Q: What does HSE06 hybrid DFT give for Ga-site Cd in Sc₄Ru₂GaSn (R-3m) (1 in 4)?
A: The DOS within ~0.4 eV of E_F is 0.396 states/eV per atom.

Task: estimate the optPBE-vdW result for Mg₂Pd₈Zn (P4/mmm).
Answer: DOS within ~0.4 eV of E_F 0.732 states/eV per atom

Task: estimate the OFR2 result for Zr₂S (P6₃/mmc).
Answer: DOS within ~0.4 eV of E_F 0.530 states/eV per atom

Q: What does HSE06 hybrid DFT give for Mg₃HfIn₄ (C2/m)?
A: The DOS within ~0.4 eV of E_F is 0.403 states/eV per atom.

Q: What does r2SCAN+SOC give for Ag-site Pd (site 1 of 5) in Au₃Ag₁₂Cu (P4/mmm) (1 in 24)?
A: The DOS within ~0.4 eV of E_F is 0.298 states/eV per atom.

Q: What does revTPSS give for Se-site Br (site 5 of 7) in Hf₃ZrSe₇Te (P3m1) (1 in 21)?
A: The DOS within ~0.4 eV of E_F is 0.260 states/eV per atom.

Q: What does LDA+U+SOC give for CmO (Fm-3m) (remark: not the ground state; doubtful)?
A: The DOS within ~0.4 eV of E_F is 0.446 states/eV per atom.

Q: What does MS1 give for Pd3Sb2S2 (I213)?
A: The DOS within ~0.4 eV of E_F is 0.261 states/eV per atom.

Task: estimate the r2SCAN meta-GGA result for C15 UIr₂.
Answer: DOS within ~0.4 eV of E_F 1.198 states/eV per atom, spin polarisation in the vicinity of the Fermi level 32.98 % and largest on-site spin moment 1.924 Bohr magnetons

Task: estimate the HSE03 result for neutral interstitial Ge in Ge₅Si₂C (Cmm2) (32-atom cell).
Answer: DOS within ~0.4 eV of E_F 0.199 states/eV per atom

Q: What does DFT (PBEsol) give for Sr₂Au₃Zn₄Al (C222)?
A: The DOS within ~0.4 eV of E_F is 0.439 states/eV per atom.

Task: estimate the rVV10 result for Bi substituting for Mo (next to 2 S and 4 Te) in TiMo3S2Te6 (Pm) (1 in 6).
Answer: DOS within ~0.4 eV of E_F 0.628 states/eV per atom

Task: estimate the DFT (PBEsol) result for CaCoO₂ (Cmmm).
Answer: DOS within ~0.4 eV of E_F 0.864 states/eV per atom, spin polarisation in the vicinity of the Fermi level -96.46 % and largest on-site spin moment 2.132 Bohr magnetons

Task: estimate the DFT (PBEsol) result for a neutral S-site vacancy in La₂Nb₂O₅S₂ (I4/mmm) (33-atom cell).
Answer: DOS within ~0.4 eV of E_F 0.355 states/eV per atom

Q: What does DFT-LDA give for Rh-site Au (13-fold site) in YSc₂Rh₃ (P4/mmm) (1 in 12)?
A: The DOS within ~0.4 eV of E_F is 0.515 states/eV per atom.

Q: What does BEEF-vdW give for C-site P (site 5 of 6) in HfTa₂Nb₃C₆ (P3m1) (1 in 24)?
A: The DOS within ~0.4 eV of E_F is 0.304 states/eV per atom.

Task: estimate the HSE06 hybrid DFT result for HfPd₁₄Ag (P4/mmm).
Answer: DOS within ~0.4 eV of E_F 0.729 states/eV per atom

Task: estimate the r2SCAN meta-GGA result for Pd substituting for Au (next to 10 Au and 2 Ni) in NiAu7 (Fm-3m) (1 in 28) (remark: doubtful).
Answer: DOS within ~0.4 eV of E_F 0.504 states/eV per atom

Q: What does HSE06+D3(BJ) give for Se-site Sb (site 1 of 4) in Ti₂NbMoSe₈ (P1) (1 in 32)?
A: The DOS within ~0.4 eV of E_F is 0.364 states/eV per atom.

Q: What does DFT-LDA give for a neutral Cu antisite on the Y site in Y₂Ni₃Cu (P6₃/mmc) (36-atom cell)?
A: The DOS within ~0.4 eV of E_F is 0.614 states/eV per atom.

Task: estimate the r2SCAN+D3(BJ)-ATM result for Ga-site Zn (14-fold site) in ScRuGa₃ (Pm-3m) (1 in 18).
Answer: DOS within ~0.4 eV of E_F 0.341 states/eV per atom

Task: estimate the r2SCAN meta-GGA result for neutral interstitial H in BaPdN (P4₂/mmc) (24-atom cell).
Answer: DOS within ~0.4 eV of E_F 0.439 states/eV per atom

Task: estimate the vdW-DF-cx result for ZrTiSe4 (P2/m).
Answer: DOS within ~0.4 eV of E_F 0.261 states/eV per atom

Task: estimate the HISS result for a neutral As-site vacancy (site 3 of 3) in Ga₂NAs (Pm) (24-atom cell).
Answer: DOS within ~0.4 eV of E_F 0.109 states/eV per atom